Computed values

| crystal | system | theory | remark | result |
|---|---|---|---|---|
| bare Mo(110) | C atom (bonded to H and 2 C, and to 3 Mo of the surface; one of 2 alike) of intact adsorbed RuCp2, coverage 0.89 per nm² | r2SCAN ΔSCF on r2SCAN+rVV10 geometries | its lab check passed, but had no case like this; partly dissociated, with a bond stretched by over 18% | core-level C 1s binding energy (from the Fermi level, calibrated to one measured line) 284.59 eV |
| (101) surface of α-cristobalite SiO2 with a single-silanol density of 4.9 nm⁻² | C atom (in C4H11N2, which has no bond to the surface; bonded to 3 H and C) of reacted N,N'-dimethylacetamidine (turned into C4H11N2 (with H from the slab, with no bond to the surface)), 0.61 nm⁻² coverage | HSE06 ΔSCF on r2SCAN+rVV10 geometries | its lab check passed, but had no case like this; other products may be lower | core-level C 1s binding energy (from the vacuum level of the adsorbate-free surface, calibrated to one measured line) 291.71 eV |
| unpassivated silicon (100) in the p(2×2) tilted-dimer structure | C atom (bonded to 3 H and Si; one of 3 alike) of intact adsorbed SiMe3(OMe), 0.85 nm⁻² coverage | PBEsol ΔSCF on r2SCAN+rVV10 geometries | its lab check passed, but had no case like this; at best metastable, as a reacted form is lower | core-level C 1s binding energy (from the vacuum level of the adsorbate-free surface, calibrated to one measured line) 289.62 eV |
| amorphous Al2O3 with 7.2 OH per nm² | C atom (in CH3Cl2Si; bonded to 3 H and Si) of reacted SiMeCl3 (split into CH3Cl2Si (on O) and Cl (with no bond to the surface)), coverage 0.90 per nm² | r2SCAN ΔSCF on r2SCAN+rVV10 geometries | its lab check passed, but had no case like this; one small patch, and a learned potential made the glass; the surface is metastable, as it has a lower form; other products may be lower | core-level C 1s binding energy (from the vacuum level of the adsorbate-free surface, calibrated to one measured line) 289.58 eV |
| hydroxylated m-HfO2(-111) slab with 2.3 singly coordinated and 2.3 bridge-bonded OH groups per nm² of surface | C atom (in C4H10Al; bonded to 3 H and C; one of 2 alike) of the adsorbed product of the step O-H* + AlEt3 → O-AlEt2* + C2H6, 0.76 nm⁻² coverage | r2SCAN ΔSCF on r2SCAN+rVV10 geometries | its lab check passed, but had no case like this; the product may have lower forms | core-level C 1s binding energy (from the vacuum level of the adsorbate-free surface, calibrated to one measured line) 289.53 eV |
| O(2×2)/Ru(0001) surface with hcp-site O at 1/4 ML coverage | C atom (bonded to 3 H and N; 1.5 Å above the adsorbate-free surface's top heavy atom) of intact adsorbed Sn(NMe2)4, 0.99 nm⁻² coverage | RPBE ΔSCF on r2SCAN+rVV10 geometries | its lab check passed, but had no case like this; at best metastable, as a reacted form is lower; a bond of the surface opens | core-level C 1s binding energy (from the Fermi level, calibrated to one measured line) 284.66 eV |